Within PBEsol, monoclinic ordered CuIn$_{0.5}$Al$_{0.5}$O$_{2}$ (P2/m, #10) (P = 4.5 GPa) is found to have a maximum first-shell O–neighbour separation r$_{max}$ of 2.168 Å and a volumetric strain of -2.844 %.
monoclinic RuO$_{4}$ (C2/c, #15) (P = 6 GPa) was studied in r2SCAN+D3(BJ), where its maximum first-shell O–neighbour separation r$_{max}$ equals 1.685 Å and its volumetric strain equals -17.02 %.
monoclinic Pb$_{2}$Ti$_{4}$O$_{9}$F$_{2}$ (C2/m, #12) ((010) biaxial strain, ε = +1%) was studied in r2SCAN, where its maximum first-shell O–neighbour separation r$_{max}$ equals 2.094 Å and its ε$_{zz}$ (z normal to the (010) plane) equals -0.708 %.
Within r2SCAN, Ta3NbO10 (P1) (-1.5% uniaxial strain along [100]) is found to have a maximum first-shell O–neighbour separation r$_{max}$ of 2.196 Å and a ⟨ε$_{⊥}$⟩ of 0.414 %.
Within HSE06, LiY2RuO6 (C2/m) (at 10 GPa) is found to have a maximum first-shell O–neighbour separation r$_{max}$ of 2.182 Å and a volumetric strain of -7.805 %.
triclinic C$_{8}$H$_{8}$N$_{18}$O$_{8}$ (P$\bar{1}$, #2) ((001) biaxial strain, ε = +1%) was studied in HSE06+D3, where its maximum first-shell O–neighbour separation r$_{max}$ equals 1.225 Å and its ε$_{zz}$ (z normal to the (001) plane) equals -0.497 %.
Within HSE06, orthorhombic BaGa$_{4}$O$_{7}$ (Pmn2$_{1}$, #31) is found to have a maximum first-shell O–neighbour separation r$_{max}$ of 1.892 Å.
monoclinic CuWO$_{3}$F$_{2}$ (P2$_{1}$/m, #11) (P = 8 GPa) was studied in r2SCAN, where its maximum first-shell O–neighbour separation r$_{max}$ equals 1.888 Å and its volumetric strain equals -7.710 %.
orthorhombic Ca$_{2}$SnO$_{4}$ (Pbam, #55) ((010) biaxial strain, ε = +1.5%) was studied in HSE06, where its maximum first-shell O–neighbour separation r$_{max}$ equals 2.524 Å and its ε$_{zz}$ (z normal to the (010) plane) equals -1.438 %.
Within HSE06+D3, triclinic C$_{18}$H$_{10}$Cl$_{2}$O$_{2}$S$_{2}$ (P$\bar{1}$, #2) (P = 4 GPa) is found to have a maximum first-shell O–neighbour separation r$_{max}$ of 1.224 Å and a volumetric strain of -17.36 %.
triclinic C$_{2}$H$_{18}$CdN$_{2}$O$_{12}$S$_{2}$ (P$\bar{1}$, #2) ((001) biaxial strain, ε = +1.6%) was studied in HSE06+D3, where its maximum first-shell O–neighbour separation r$_{max}$ equals 1.481 Å.
Within HSE06+D3, CO (Pnma) (at 2 GPa) is found to have a maximum first-shell O–neighbour separation r$_{max}$ of 1.131 Å and a volumetric strain of -23.75 %.
triclinic C$_{2}$H$_{8}$ClN$_{5}$O (P$\bar{1}$, #2) (P = 6 GPa) was studied in HSE06+D3, where its maximum first-shell O–neighbour separation r$_{max}$ equals 0.981 Å and its volumetric strain equals -18.73 %.
C3H3BrN2O3 (P21/m) (-0.5% biaxial strain in the (100) plane) was studied in HSE06+D3, where its maximum first-shell O–neighbour separation r$_{max}$ equals 1.440 Å and its ε$_{zz}$ (z normal to the (100) plane) equals 0.366 %.
Within r2SCAN, monoclinic SrAl$_{2}$O$_{4}$ ((100) biaxial strain, ε = -1%) is found to have a maximum first-shell O–neighbour separation r$_{max}$ of 1.769 Å and an ε$_{zz}$ (z normal to the (100) plane) of 0.759 %.
orthorhombic K$_{2}$TlPO$_{4}$ (Imm2, #44) ((001) biaxial strain, ε = +0.75%) was studied in HSE06, where its maximum first-shell O–neighbour separation r$_{max}$ equals 1.553 Å and its ε$_{zz}$ (z normal to the (001) plane) equals -0.432 %.